formula; symmetry; functional; D_calc [g cm⁻³]; formation energy ΔE_cp relative to the most competing phases [meV atom⁻¹]; cohesive energy [eV atom⁻¹]; density of states at the Fermi level [per eV per atom]
Sc5Ti6B10C6; #156; r2SCAN+rVV10; 4.24; 15; 6.87; 0.20
CdIn5Sn2O12; #146; DFT (r2SCAN); 7.18; 53; 4.41; 0.05